Computed values

According to r²SCAN+rVV10 with HSE06 band edges, the single-layer InSe/Al(110) interface (remark: this method failed a lab check: a barrier's change between two contacts, against spectra) has an electron barrier of 0.141 eV and a hole barrier of 2.27 eV.

According to evGW0, Ba<sub>8</sub>O<sub>24</sub>Sb<sub>4</sub>Zr<sub>3</sub> in I4/mmm has a computed band gap of 5.90 eV.

According to r²SCAN+rVV10, ZrRh<sub>3</sub>(100) [Pm-3m]/TaN(100) [Fm-3m] has a work of separation of 3.84 J/m², a shortest distance across of 2.29 Å and a contact potential of 1.68 eV.

At the r²SCAN level, HfSi2 on BeTe(001) shows an interface energy of 0.446 J/m².

At the r²SCAN+rVV10 level, P-3m1 TiTe2(0001) on Pn-3m Cu2O(111) (remark: this method failed a lab check: work of separation) shows a work of separation of 0.763 J/m².

At the r²SCAN+rVV10 with HSE06 band edges level, Au(111) [Fm-3m] on top of Mg<sub>2</sub>GeO<sub>4</sub>(111) [Fd-3m] (remark: this method failed a lab check: a barrier's change between two metals on one substrate) shows an electron barrier of 0.905 eV and a hole barrier of 4.34 eV.

According to r²SCAN+rVV10, SrCN<sub>2</sub>(01-12) [R-3m]/BaSnO<sub>3</sub>(100) [Pm-3m] has a work of separation of 1.58 J/m², a shortest distance across of 2.18 Å and an interface dipole of -0.967 eV.

According to r²SCAN+rVV10, P42/nmc ZrO2(001) on R-3m CdCN2(01-12), fit 2 has a work of separation of 0.970 J/m², a shortest distance across of 2.19 Å and an interface dipole of 1.09 eV.